First-principles data

## VS2, sheet, on the lattice of WS2
HSE06 results
magnetic moment: 0.33 Bohr magnetons per atom

## CsSb2Se4 [P-1], +1% biaxial strain in the (001) plane
r²SCAN results
calculated electronic band gap: 1.11 eV